DFT results

- KRbAg2O4 (Amm2): SCAN (remark: doubtful) m_h* (harmonic average over directions) 4.383 m_0